DFT (r2SCAN) gives a neutral vacant Ti site in TiCrC$_{2}$ in R$\bar{3}$m, rhombohedral (vs. pure elements, 28 atoms/cell) (remark: doubtful: it includes the strain energy of another functional's geometry) a formation energy of 5.37 eV.

PBE+D3(BJ) predicts that a freestanding sheet of As in Cmce, orthorhombic (3 ML) has a work function of 4.24 eV. In the lab, As (R-3m) shows a work function of 3.75 eV (flagged relatively uncertain, photoemission).

DFT (PBEsol) gives a neutral vacant O site in O3-NaCoO$_{2}$ (cell size N$_{atoms}$ = 28) a mean outward shift of the defect site's first shell of neighbours of -0.045 Å and a largest shift of a host atom of 0.058 Å.

DFT (r2SCAN) gives Au on the Cd site in CdCr$_{2}$Se$_{4}$ in I4$_{1}$/amd, tetragonal (1 out of 4) (remark: doubtful: the moment doesn't fit the electron count, so bands are partly filled on this k-mesh) a net spin moment of the cell of 23.18 μB and a largest spin moment on one atom of 3.164 μB.

HSE06@PBE gives Al3InSb4 in P-43m a computed band gap of 1.46 eV.

LAK gives a neutral vacant N site (site 3 of 4) in YSc$_{2}$N$_{3}$ in P2/m, monoclinic (vs. pure elements, 24 atoms/cell) (remark: doubtful: it includes the strain energy of another functional's geometry) a formation energy of 3.96 eV.

DFT (PBEsol) gives fluorite-type CoSi2 in Fm-3m a density of states within about 0.2 eV of the Fermi level of 0.343 states/eV per atom and a mean Fermi velocity of 7.454 10⁵ m/s.

PET-OMAD-S (machine-learned potential) predicts that HfTiO4 in I-4m2 has a volume of 12.6 Å³ per atom.

DFT (PBE) predicts that a neutral vacant Ru site (site 1 of 5) in Ru$_{5}$Pt$_{3}$ in Pmm2, orthorhombic (cell size N$_{atoms}$ = 32) has a density of states within about 0.4 eV of the Fermi level of 1.202 states/eV per atom.

HSE06@PBE gives the (110) surface of Na2PS3 in C2/m (16.7 Å film) an ionization potential of 5.71 eV.

DFT (PBE) gives SrMgInAg in I4/mmm (remark: doubtful: it includes the strain energy of another functional's geometry) an energy of mixing from SrMg2Ag and SrIn2Ag in the P4/mmm structure of -23.28 meV/atom.

DFT (PBEsol) predicts that Ge$_{11}$AsSi$_{4}$ in P3m1, trigonal (pair in the far arrangement) (remark: doubtful) has an interaction energy of the pair (negative for attraction) of 0.004 eV.

hybrid DFT (HSE06) predicts that a freestanding sheet of AsN has an ionization potential of 5.74 eV.

PET-OMat-S (machine-learned potential) gives the (010) facet of ScVSi$_{2}$ in Pmc2$_{1}$, orthorhombic (10.1 Å thick film) a surface energy of 1.60 J/m².

r2SCAN+D4 predicts that a freestanding sheet of ordered In$_{0.75}$Ga$_{0.25}$Te$_{0.5}$Se$_{0.5}$ in Cm, monoclinic (1-layer) (remark: doubtful) has an ionization potential of 5.89 eV.

HSE06@PBE gives Ag3AsS3 in R3c a computed widest gap near the Fermi level of 1.661 eV and a computed gap between filled and empty levels of 1.661 eV. Experimentally, it has a band gap of 2.0 eV (approximate).

DFT (PBE) predicts that a neutral C interstitial in Hf3ZrN4 in Cm (40-atom cell, from the pure elements) has a formation energy of 4.20 eV.

optB88-vdW gives the (100) facet of NiSi in Pmmn, orthorhombic (17.7 Å thick film) (remark: doubtful: it includes the strain energy of another functional's geometry) a surface energy of 1.57 J/m².

DFT (PBE) predicts that GeBi$_{2}$Se$_{2}$Te$_{2}$ in R3m, rhombohedral has a computed smallest direct gap of 0.407 eV.

DFT (PBE) predicts that the (11-20) surface of GaAl2P3 in P3m1 (7.8 Å film) has a mean distance to the nearest neighbour of 2.349 Å, a distance between the film's outermost nuclei of 6.261 Å and a shortest distance between two atoms of 2.336 Å.

WC gives Br substituting for Se in a sheet of VSe2 (12.5% Br) a density of states within about 0.4 eV of the Fermi level of 0.566 states/eV per atom, a spin polarisation near the Fermi level of -13.75 %, a net spin moment of the cell of 3.003 μB and a largest spin moment on one atom of 1.044 μB.

DFT (PBE) predicts that the (0001) surface of In2S3 in R-3c (11.9 Å film) has an electron affinity of 5.83 eV.

DFT (PBE) gives the (11$\bar{2}$0) facet of CSi$_{3}$ in R3m, rhombohedral (9.9 Å thick film) a work function of 4.72 eV.

DFT (PBE) gives the (111) facet of NiSi$_{2}$ in Fm$\bar{3}$m, cubic (15.6 Å thick film) a density of states within about 0.2 eV of the Fermi level of 0.318 states/eV per atom.